GGA-PBEsol gives Mg2Mn5STe6 (R3m) (on the lattice of Mg2Zn5STe6) a net magnetic moment μ of 1.74 μ_B/atom.

N12 gives CuBC4N4 (P-43m) (under biaxial strain of +1.2% in the (111) plane) a cell volume per atom of 15.7 Å^3/atom.

PET-OMat-S (machine-learned potential) predicts that Mg2NbPd2Au (I4/mmm) has a formation energy per atom of -0.51 eV per atom.

r²SCAN predicts that MoPt3Cu2 (P4/mmm) has an electronic density of states near the Fermi level (within about 0.2 eV) of 0.559 states/eV per atom, a Drude ħω_p (rms average over x, y and z) of 5.627 eV, a free-carrier plasma energy in the ab plane of 6.091 eV, a Drude plasma frequency for light polarized along c of 4.559 eV, an orientation-averaged ρλ product of 8.997 10⁻¹⁶ Ω m² and a resistivity–mean free path product in the basal plane of 7.546 10⁻¹⁶ Ω m².